Computed values

According to DFT (PBEsol), K5NaAu2O2 [I4/mmm] has a formation energy of -0.71 eV/atom. According to PET-OMAD-S+D3(BJ) (machine-learned potential), a 2D sheet of Bi₂Sb₄Te₉ [No. 12] (1 layer) has a formation energy of -0.01 eV/atom. At the DFT (PBEsol) level, intermetallic CuRh [No. 123] (remark: doubtful) shows a density of states within about 0.4 eV of the Fermi level of 1.438 states/eV per atom. At the AM05 level, orthorhombic tungsten diphosphide shows a density of states within about 0.2 eV of the Fermi level of 0.181 states/eV per atom.